Simulation summary

Task: estimate the r2SCANh result for CdHg4Mg8S16Zn3 in I-4m2.
Answer: heat of formation -1.14 eV atom⁻¹

Task: estimate the r2SCANh result for TiSn2O4 in P42/mbc.
Answer: heat of formation -2.20 eV atom⁻¹

Q: What does r²SCAN give for BiGd3O36Ta12 in Cm?
A: The heat of formation is -3.17 eV atom⁻¹.

Task: estimate the r2SCANh result for O16S15TeZn32 in I-4.
Answer: heat of formation -1.25 eV atom⁻¹

Task: estimate the r²SCAN result for AlCuSe4Sn in I-4.
Answer: heat of formation -0.61 eV atom⁻¹

Q: What does r2SCAN+rVV10 give for GeLi in I4_1/a?
A: The heat of formation is -0.30 eV atom⁻¹.

Task: estimate the r2SCAN+U result for cubic perovskite cesium manganese fluoride.
Answer: heat of formation -3.02 eV atom⁻¹

Q: What does HSE06+D3 give for Ba2N3Ta in C2/c?
A: The heat of formation is -1.25 eV atom⁻¹.

Task: estimate the optB86b-vdW result for AgBiCs2F6 in Fm-3m.
Answer: heat of formation -2.41 eV atom⁻¹

Task: estimate the r²SCAN result for fcc copper.
Answer: heat of formation 0.00 eV atom⁻¹

Task: estimate the r2SCAN+U+rVV10 result for AgCr8F48Mg3 in P-1.
Answer: heat of formation -2.47 eV atom⁻¹

Task: estimate the r²SCAN result for AlHfMo in Amm2.
Answer: heat of formation -0.35 eV atom⁻¹

Q: What does r2SCAN+U give for Fe4H4Li12NbO32P7 in P1?
A: The heat of formation is -2.33 eV atom⁻¹.

Q: What does r²SCAN give for CeScSi in I4/mmm?
A: The heat of formation is -0.65 eV atom⁻¹.

Q: What does r²SCAN give for S2TeZn3 in Cc?
A: The heat of formation is -0.80 eV atom⁻¹.

Q: What does r2SCAN+rVV10 give for Cu2GeS3TeZn in Cm?
A: The heat of formation is -0.44 eV atom⁻¹.

Task: estimate the r²SCAN result for BCCoTh in P4/nmm.
Answer: heat of formation -0.48 eV atom⁻¹

Task: estimate the r²SCAN result for Hf4C3Sb in P63/mmc.
Answer: heat of formation -0.97 eV atom⁻¹

Task: estimate the r²SCAN result for CuGdSb2 in P4/nmm.
Answer: heat of formation -0.70 eV atom⁻¹

Task: estimate the r2SCAN+U result for BaCo2Nb2O8 in I4_1/acd.
Answer: heat of formation -2.54 eV atom⁻¹

Task: estimate the r²SCAN result for SrZn2Sb2 in P-3m1.
Answer: heat of formation -0.61 eV atom⁻¹

Task: estimate the r²SCAN result for Pb3(AsO4)2 in P21/c.
Answer: heat of formation -1.44 eV atom⁻¹
Measurements on it find a formation enthalpy of -1780.2 kJ/mol (298 K).

Task: estimate the HSE result for RbTe3YZn in Cmcm.
Answer: heat of formation -1.28 eV atom⁻¹

Task: estimate the r²SCAN result for sodalite-type tetracalcium trialuminate.
Answer: heat of formation -3.30 eV atom⁻¹

Q: What does r²SCAN give for AlBaMg11 in C2/m?
A: The heat of formation is -0.06 eV atom⁻¹.

Q: What does r2SCAN+rVV10 give for S6TiZr in Pm?
A: The heat of formation is -1.28 eV atom⁻¹.

Q: What does r2SCAN+rVV10 give for AgCu3In4Se8 in P1?
A: The heat of formation is -0.52 eV atom⁻¹.

Q: What does r²SCAN give for Cu8Ge in I4/mmm?
A: The heat of formation is 0.01 eV atom⁻¹.

Task: estimate the r²SCAN result for ZrTiPd in P4/nmm.
Answer: heat of formation -0.45 eV atom⁻¹

Task: estimate the r²SCAN result for TaW3 in Fm-3m.
Answer: heat of formation -0.09 eV atom⁻¹

Task: estimate the r²SCAN result for zinc orthostannate (Zn2SnO4) in R-3.
Answer: heat of formation -1.61 eV atom⁻¹

Task: estimate the r²SCAN result for Au3Ca2 in Immm.
Answer: heat of formation -0.80 eV atom⁻¹